Computed values

## TiMoCu2(100) surface [Pmn21], film thickness 6.6 Å
GGA-PBEsol results
work function Φ: 4.27 eV

## MnP-type NiSi(100) surface, film thickness 5.1 Å
GGA-PBE results
work function Φ: 4.71 eV
lab value: NiSi (Pnma): work function = 4.82 eV

## fcc Al(001) surface, film thickness 4.0 Å
GGA-PBE results
work function Φ: 4.36 eV
lab value: work function = 4.41 eV (fcc, (001) face)

## CoAl [R-3m], (10-10) surface, 6.2 Å film
r²SCAN results
remark: doubtful
work function Φ: 4.38 eV

## NiH(001) surface [Fm-3m], film thickness 7.3 Å
GGA-PBEsol results
work function Φ: 4.98 eV

## CoNiSi2 [Pmm2], (110) surface, 4.3 Å film
GGA-PBE results
work function Φ: 4.77 eV

## HfTa2C3 [P-3m1], (10-10) surface, 11.0 Å film
GGA-PBEsol results
work function Φ: 4.48 eV

## bcc In(001) surface, film thickness 5.6 Å
LDA+SOC results
work function Φ: 4.42 eV
lab value: In (tetragonal, In type, I4/mmm): work function = 4.08 eV